First-principles data

optB88-vdW run on Mo₂WNbSe₈ (Pmm2), +0.8% isotropic strain within the (010) plane finished: calculated band gap = 0.00 eV
LDA run on TiIn₂MnO₆ (P6̄m2), uniaxial strain ε = -2% along [112̄0] finished: calculated band gap = 0.00 eV
PBEsol run on Ni3Ga (Pm-3m) finished: calculated band gap = 0.00 eV; vs lab value: band gap = 0 eV (Cu3Au type, a metal, no gap)
LDA run on Ta2SiGe (Pmmm), at 6 GPa finished: calculated band gap = 0.00 eV
r2SCAN+D3(BJ) run on In₄Se₃S (P3̄m1), P3̄m1 atomic arrangement with 17% mixed pairs finished: calculated band gap = 0.87 eV
PW91 run on cadmium metaarsenate (CdAs₂O₆) (P3̄1m), under biaxial strain of +3% in the (0001) plane, other dimensions fixed finished: calculated band gap = 1.53 eV
PBEsol run on Co₄Mn₅V (P4/mmm) (remark: doubtful) finished: calculated band gap = 0.00 eV
PBE run on divanadium pentasulfide (V₂S₅) (Cmmm), relaxed from Cmmm finished: calculated band gap = 0.00 eV
GW (G0W0@PBE) run on 1T-hafnium disulphide finished: calculated band gap = 1.69 eV; vs lab value: band gap = 1.9 eV
r2SCAN run on HZO (HfZrO₄) (P4̄m2), -1% isotropic strain within the (001) plane finished: calculated band gap = 4.92 eV
PBE run on HfSn3O8 (Fmm2), at 3 GPa finished: calculated band gap = 2.80 eV
PBE run on GaInNAs (R3m), external pressure of 4 GPa finished: calculated band gap = 0.00 eV
r2SCAN run on Mo₄Ta₂CN₅ (P3m1), -2% isotropic strain within the (0001) plane finished: calculated band gap = 0.00 eV
HSE06@PBE run on BiSb3Se2Te3S (Cm) (remark: doubtful: the step to a band edge, which was taken from another method's bands, may not hold here) finished: calculated band gap = 0.00 eV
PBE run on zinc metasilicate (ZnSiO₃) (R32), uniaxial ε_[112̄0] = +4.5%, ε_⊥ = 0 finished: calculated band gap = 2.76 eV
SCAN run on rock-salt indium(III) nitride (Fm3̄m) finished: calculated band gap = 0.38 eV; vs lab value: InN (phase not stated): band gap = 0.7 eV (298 K, low doping, approximate)